Calculated properties

adsorbate-free Ge(001)-(2x1), band of the bend of GeH bonded to three Ge (one mode per cell) at the reacting site after the step SiH2Cl2(g) → SiHCl2* + H* (at the two atoms of one dimer (bare Ge and bare Ge)), 2.6 nm² supercell by r²SCAN+rVV10 (remark: the product may have lower forms) => ν̃_harm 548 1/cm, harmonic frequency with H replaced by D 392 1/cm
amorphous InGaZnO4 with 6.9 OH per nm², band of the bend of OH bonded to two Zn (the higher in wavenumber of 2 such; one mode per cell) at the reacting site before the step O-H* + Si(OEt)4 → O-Si(OEt)3* + EtOH, 1.2 nm² cell by PBEsol (remark: such values missed their lab check in r2SCAN+rVV10; one small patch, and a learned potential made the glass) => ν̃_harm 695 1/cm
diamond (carbon), Nᵢ defect, charge 0, C2v symmetry, local vibrational mode: the highest of 2, mainly a stretch of C-N by r2SCAN => ν_harm 1879 1/cm, localised-mode wavenumber in the harmonic approximation for ¹⁵N rather than ¹⁴N on the defect's N site 1850 1/cm, harmonic wavenumber for ¹²C → ¹³C isotopic substitution at a site 1.27 Å from the N atom of the defect 1841 1/cm
Si(111), with one OH on each top Si atom, band of the Si-O stretch of OH bonded to Si (mixed with the motion of the slab's own bonds; the lower in wavenumber of 2 such; 7 modes per cell) at the reacting site before the step O-H* + HfCl4 → O-HfCl3* + HCl, 1.2 nm² cell by PBEsol (remark: an idealized termination) => intensity-weighted centroid of the harmonic frequencies 783 1/cm
AlN(10-10) with 1 ML OH atop surface Al and 1 ML H atop surface N (one per site), band of the antisymmetric deformation of CH3 bonded to Si (6 modes per cell) at the reacting site after the step O-H* + SiMe3(NMe2) → O-SiMe3* + HNMe2, 0.9 nm² supercell by rev-vdW-DF2 (remark: the product may have lower forms) => intensity-weighted centroid of the harmonic frequencies 1420 1/cm
zinc-blende gallium arsenide in F-43m, No. 216, V_{As}–N_{As}, charge +3, Cs symmetry, local vibrational mode: the 2nd highest of 3 by r2SCAN => ν_harm 449 1/cm, vibrational wavenumber in the harmonic approximation using a cell with 64 sites and a single k point 451 1/cm, localised-mode wavenumber in the harmonic approximation for ¹⁵N rather than ¹⁴N on the defect's N site 435 1/cm
zinc-blende gallium antimonide in F-43m, No. 216, V_{Sb}–Si_{Sb}, charge 0, C1 symmetry, local vibrational mode: the 2nd highest of 3 by PBEsol at r²SCAN's lattice => vibrational wavenumber in the harmonic approximation using a cell with 64 sites and a single k point 355 1/cm
Q³ α-cristobalite SiO₂(101) surface (4.9 SiOH nm⁻²), band of the O-H stretch of hydrogen-bonded OH bonded to Si (the higher in wavenumber of 2 such; one mode per cell) at the reacting site after the step O-SiMe3* + SiH2(NEt2)2 → O-SiH2(NEt2)* + SiMe3(NEt2) (earlier: SiMe3(NMe2) binds at O-H and loses NMe2 as HNMe2), 1.6 nm² supercell by PBEsol (remark: such values missed their lab check in r2SCAN+rVV10; the product may have lower forms) => ν̃_harm 3254 1/cm
bare hexagonal La2O3(0001), gain peak (mostly the C-H stretch of CH3 bonded to N; the lower in wavenumber of 2 such) in the infrared difference spectrum (after less before, reacting groups only, field normal to the surface, 20 cm-1 line width) of the step SiMe3(NMe2) → SiMe3* + NMe2*, 1.2 nm² cell by r²SCAN+rVV10 (remark: such values missed their lab check in r2SCAN+rVV10; the product may have lower forms) => ν̃_harm 2705 1/cm
Ru(0001), with a quarter layer of O in hcp hollows (2×2), band of the antisymmetric Ru-C stretch of CH bonded to two C and Ru (mixed with the skeletal bend at CH bonded to two C and Ru; 2 modes per cell) at the reacting site after the step RuCp2 → Ru(C5H5)* + C5H5*, 1.0 nm² cell by rev-vdW-DF2 (remark: such values missed their lab check in r2SCAN+rVV10; another conformer than in r2SCAN+rVV10; the product may have lower forms) => intensity-weighted centroid of the harmonic frequencies 370 1/cm
4H-SiC(0001), with one H on each top Si atom, band of the symmetric Hf-N stretch of N bonded to two C and Hf (mixed with the rock of CH3 bonded to N; symmetric N-C stretch of CH3 bonded to N; one mode per cell) at the reacting site after the step Si-H* + Hf(NMe2)4 → Si-Hf(NMe2)3* + HNMe2, 1.0 nm² cell by r²SCAN+rVV10 (remark: the product may have lower forms) => ν̃_harm 552 1/cm, harmonic frequency with H replaced by D 484 1/cm
TiN(111) with a full layer of O on the sites of the next N layer and H on one O in three, band of the symmetric C-H stretch of CH3 bonded to Si (3 modes per cell) at the reacting site after the step O-H* + SiMe3(NMe2) → O-SiMe3* + HNMe2, 0.9 nm² supercell by rev-vdW-DF2 (remark: such values missed their lab check in r2SCAN+rVV10; an idealized termination; the product may have lower forms) => intensity-weighted centroid of the harmonic frequencies 2934 1/cm
o-hafnia in Pca2₁, No. 29, Oᵢ–Oᵢ, charge -4, at a 3-fold site of O, C1 symmetry, further mode above the host's phonon bands: the only one, largest on an O with 3 Hf and 2 O as neighbours by r2SCAN => ν_harm 814 1/cm
adsorbate-free Ir(111), band of the skeletal bend at CH bonded to two C and Co (mixed with the bend of CH bonded to two C and Co; the higher in wavenumber of 2 such; one mode per cell) at the reacting site after the step CoCp(CO)2 → Co(C5H5)(CO)* + CO*, 1.0 nm² supercell by PBEsol (remark: such values missed their lab check in r2SCAN+rVV10; the product may have lower forms) => ν̃_harm 802 1/cm
β-Si₃N₄(0001) with 6.0 NH₂/nm² and 6.0 NH/nm², band of the bend of NH bonded to two Si (the highest in wavenumber of 3 such; one mode per cell) at the reacting site after the step N-H* + HfBr4 → N-HfBr3* + HBr, 1.5 nm² supercell by PBEsol (remark: such values missed their lab check in r2SCAN+rVV10; the product may have lower forms) => ν̃_harm 1265 1/cm
surface-hydroxylated α-Al₂O₃(0001) with bridge-bonded OH at an areal density of 15.3 nm⁻², band of the O-H stretch of hydrogen-bonded OH bonded to two Al (the higher in wavenumber of 2 such; one mode per cell) at the reacting site after the step O-H* + (O)2MoF4* → (O)3MoF3* + HF (earlier: MoF6 binds at O-H and loses F as HF, then the grafted group loses F as HF to another O-H), 1.4 nm² supercell by rev-vdW-DF2 (remark: such values missed their lab check in r2SCAN+rVV10; the product may have lower forms) => ν̃_harm 3453 1/cm
bixbyite yttria, N_{O}–N_{O}, charge +4, C1 symmetry, local vibrational mode: the only one, mainly a stretch of N-N by HSE06 at r²SCAN's lattice (remark: its lab check passed, but had no case like this) => ν_harm 2331 1/cm
c-indium(III) oxide, N_{O}–Ga_{In}, charge +2, C1 symmetry, local vibrational mode: the highest of 2, mainly a stretch of O-N by RPBE at r²SCAN's lattice (remark: its lab check passed, but had no case like this) => ν_harm 1041 1/cm
cubic indium phosphide in F-43m, No. 216, Hᵢ–Si_{In}, charge 0, C3v symmetry, local vibrational mode: the 3rd highest of 7, 2-fold degenerate by r2SCAN => ν_harm 437 1/cm, vibrational wavenumber in the harmonic approximation using a cell with 64 sites and a single k point 431 1/cm, ω_harm (defect ²⁸Si → ³⁰Si) 429 1/cm
wurtzite gallium nitride in P6₃mc, No. 186, Fᵢ–In_{Ga}, charge -1, Cs symmetry, local vibrational mode: the highest of 7 found about its light atoms, mostly of atoms other than the defect's F by RPBE at r²SCAN's lattice (remark: further local modes may be missing) => ν_harm 818 1/cm
adsorbate-free Mo(110), band of the antisymmetric deformation of CH3 bonded to Ga (2 modes per cell) at the reacting site after the step GaMe3 → GaMe2* + Me*, 1.1 nm² supercell by r²SCAN+rVV10 (remark: such values missed their lab check in r2SCAN+rVV10; the product may have lower forms) => intensity-weighted centroid of the harmonic frequencies 1433 1/cm, harmonic frequency with H replaced by D 1038 1/cm
bare monoclinic ZrO2(-111), gain peak (mostly the antisymmetric C-H stretch of CH3 bonded to Si) in the infrared difference spectrum (after less before, reacting groups only, field normal to the surface, 20 cm-1 line width) of the step SiMe3(NMe2) → SiMe3* + NMe2*, 1.3 nm² cell by r²SCAN+rVV10 (remark: such values missed their lab check in r2SCAN+rVV10; the product may have lower forms) => ν̃_harm 3086 1/cm
ordered Hf₀.₅Zr₀.₅O₂ in Pc, No. 7, N_{O}–Mg_{Hf}, polar orthorhombic phase, Hf and Zr in alternate (001) planes, charge -1, at a 3-fold site of O, C1 symmetry, local vibrational mode: the only one, mainly a stretch of O-N by RPBE at r²SCAN's lattice (remark: its lab check passed, but had no case like this; may lie within the host's longitudinal optical band) => ν_harm 788 1/cm
fluorite calcium fluoride, Hᵢ–Hᵢ, charge 0, D3d symmetry, local vibrational mode: the 2nd highest of 3, mainly a rattling of the whole H2 molecule, 2-fold degenerate by HSE06 at r²SCAN's lattice => ν_harm 723 1/cm